silicon-doped monoclinic ZrO₂, S.G. P21/c, 3.12% cation-site doping, 3.12% of O sites vacant and uncompensated, zero stress, one Zr₃₁SiO₆₂ special quasirandom structure (SQS) by r²SCAN (remark: not checked against measurements) → calculated band gap (counting any defect levels) 1.06 eV
Hf₀.₅Zr₀.₅O₂:Zn (3.12 cat%) in the monoclinic P21/c phase with compensating V_O on 1.56% of sites, in-plane cell vectors of the polar phase's (001) plane scaled by +2% biaxial strain, own orientation of lowest energy, one special quasi-random Zr₁₆Hf₁₅ZnO₆₃ cell by HSE06 on r²SCAN+rVV10 geometries (remark: not checked against measurements) → calculated band gap (counting any defect levels) 5.37 eV